Computed values

- tetragonal ZnP2(001) covered by cubic MgAg(100): r2SCAN+rVV10 (remark: this method failed a lab check: work of separation) work of separation (WoS) 1.11 J m-2
- tetragonal ZrH2(112) covered by fcc Pt(110), coincidence cell 3: r2SCAN+rVV10 work of separation (WoS) 3.88 J m-2, shortest interatomic distance across the interface 2.18 Å, contact potential difference V_CPD 2.27 eV
- tetragonal HfH2(101) covered by tetragonal MnAl(101): r2SCAN+rVV10 work of separation (WoS) 2.55 J m-2, shortest interatomic distance across the interface 1.87 Å, contact potential difference V_CPD 1.01 eV
- monoclinic LaTaO4(100) covered by monoclinic La2Si2O7(011): r2SCAN+rVV10 work of separation (WoS) 1.69 J m-2, shortest interatomic distance across the interface 2.31 Å, potential step due to the interface dipole -2.11 eV
- cubic LaN(100) covered by rock-salt TbAs(100): r2SCAN+rVV10 (remark: this method failed a lab check: work of separation) work of separation (WoS) 0.790 J m-2
- Fm-3m CoSi2(111) on I4/mcm Hf2Si(101): r2SCAN+rVV10 work of separation (WoS) 3.69 J m-2, shortest interatomic distance across the interface 2.38 Å, contact potential difference V_CPD 1.70 eV
- P4/mmm SrNb4O6(001) on Cmc21 Si2N2O(010): r2SCAN+rVV10 (remark: this method failed a lab check: work of separation) work of separation (WoS) 2.17 J m-2
- hexagonal MoSe2(0001) covered by rhombohedral Pt2Te3(0001): r2SCAN+rVV10 (remark: this method failed a lab check: work of separation) work of separation (WoS) 0.309 J m-2
- cubic CaTe(100) covered by orthorhombic P(010): r2SCAN+rVV10 work of separation (WoS) 0.371 J m-2, shortest interatomic distance across the interface 3.41 Å, potential step due to the interface dipole 0.287 eV
- P6/mmm YSi2(10-11) on R-3m NaRhO2(0001): r2SCAN+rVV10 (remark: this method failed a lab check: work of separation) work of separation (WoS) 0.750 J m-2
- hexagonal Zr(10-11) covered by cubic TaC(100): r2SCAN+rVV10 work of separation (WoS) 3.79 J m-2, shortest interatomic distance across the interface 2.26 Å, contact potential difference V_CPD -0.193 eV
- β-YSF(0001) covered by fcc Pt(110), coincidence cell 3: r2SCAN+rVV10 (remark: this method failed a lab check: work of separation) work of separation (WoS) 0.434 J m-2
- hexagonal GdInO3(10-10) covered by rhombohedral AgScO2(01-12): r2SCAN+rVV10 work of separation (WoS) 1.22 J m-2, shortest interatomic distance across the interface 2.10 Å, potential step due to the interface dipole 1.02 eV
- tetragonal YSi2(001) covered by fcc Au(100): r2SCAN+rVV10 work of separation (WoS) 2.73 J m-2, shortest interatomic distance across the interface 2.34 Å, contact potential difference V_CPD 0.540 eV
- NiAs-type RhTe(10-10) covered by cubic Ta3Al2C(110): r2SCAN+rVV10 work of separation (WoS) 3.22 J m-2, shortest interatomic distance across the interface 2.41 Å, contact potential difference V_CPD -0.674 eV
- β-NaN3(01-12) covered by tetragonal Sn(101): r2SCAN+rVV10 (remark: this method failed a lab check: work of separation) work of separation (WoS) 0.282 J m-2